Calculated properties

Within PBE, Ag(100)|NiO|NiO|NiO at −1.2% strain is found to have a φ of 4.18 eV, an energy of ordering of 119 meV, a film stress of -0.0707 N/m and an interfacial work of separation of 1.07 J m⁻².